Computed values

1. GeSi2O6 (C2, no. 5), -1% biaxial strain in the (001) plane: PBE lattice constant a 8.719 Å, b-axis length 4.955 Å, c-axis lattice parameter 5.596 Å, ρ 3.088 g/cm3, average nearest-neighbor distance 1.644 Å, shortest bond length from Ge to its first coordination sphere 1.751 Å
2. MgMnSe2 (Cm, no. 8), +1.5% biaxial strain in the (001) plane: PBE lattice constant a 15.72 Å, b-axis length 4.297 Å, c-axis lattice parameter 9.817 Å, ρ 3.693 g/cm3, average nearest-neighbor distance 2.570 Å, shortest bond length from Se to its first coordination sphere 2.546 Å
3. CoNi3Si8 (Pmmm), at 10 GPa: PBEsol lattice constant a 3.731 Å, b-axis length 5.232 Å, c-axis lattice parameter 7.462 Å, ρ 5.242 g/cm3, average nearest-neighbor distance 2.264 Å, shortest bond length from Co to its first coordination sphere 2.255 Å
4. Cd2ZnSe3 (P3m1, no. 156): PBEsol lattice constant a 4.186 Å, c-axis lattice parameter 20.75 Å, ρ 5.558 g/cm3, average nearest-neighbor distance 2.539 Å
5. Hf3N2 (R3m, no. 160): PBE lattice constant a 3.189 Å, c-axis lattice parameter 23.82 Å, ρ 13.38 g/cm3, average nearest-neighbor distance 2.253 Å, shortest bond length from Hf to its first coordination sphere 2.237 Å, first-shell Hf bond distance (max.) 2.315 Å
6. ordered WSe0.5Te1.5 (P3m1, no. 156), -0.8% biaxial strain in the (0001) plane: rev-vdW-DF2 lattice constant a 3.458 Å, c-axis lattice parameter 13.92 Å, ρ 9.559 g/cm3, average nearest-neighbor distance 2.677 Å, shortest bond length from Se to its first coordination sphere 2.567 Å, first-shell Se bond distance (max.) 2.567 Å
7. SiSe2 (C2), -2% biaxial strain in the (001) plane: PBEsol lattice constant a 8.524 Å, b-axis length 9.873 Å, c-axis lattice parameter 8.665 Å, ρ 3.470 g/cm3, average nearest-neighbor distance 2.285 Å, shortest bond length from Si to its first coordination sphere 2.270 Å; vs experimental value: unstrained SiSe2 (Ibam): density = 3.65 g/cm³
8. KScHf2O6 (Amm2, no. 38), at 5 GPa: r2SCAN lattice constant a 8.079 Å, b-axis length 5.608 Å, c-axis lattice parameter 5.831 Å, ρ 6.750 g/cm3, average nearest-neighbor distance 2.074 Å, shortest bond length from O to its first coordination sphere 1.976 Å
9. CuZr (Cm, no. 8): r2SCAN lattice constant a 6.565 Å, b-axis length 8.232 Å, c-axis lattice parameter 5.273 Å, ρ 7.400 g/cm3, average nearest-neighbor distance 2.631 Å, β (conventional cell) 102.8 °; vs experimental value: CuZr (amorphous): density = 7.3 g/cm³ (metallic glass)
10. VNbO4 (Cmmm, no. 65), +0.5% biaxial strain in the (001) plane: PBEsol lattice constant a 6.601 Å, b-axis length 6.694 Å, c-axis lattice parameter 2.940 Å, ρ 5.312 g/cm3, average nearest-neighbor distance 1.975 Å, shortest bond length from V to its first coordination sphere 1.962 Å
11. CuCdMnF6 (P-31c, no. 163): PBE+U lattice constant a 5.454 Å, c-axis lattice parameter 9.608 Å
12. ordered Zr0.75Ti0.25O2 (P-4m2, no. 115), at 6 GPa: PBEsol lattice constant a 3.510 Å, c-axis lattice parameter 10.17 Å, ρ 5.958 g/cm3, average nearest-neighbor distance 2.027 Å, shortest bond length from O to its first coordination sphere 1.983 Å, first-shell O bond distance (max.) 2.047 Å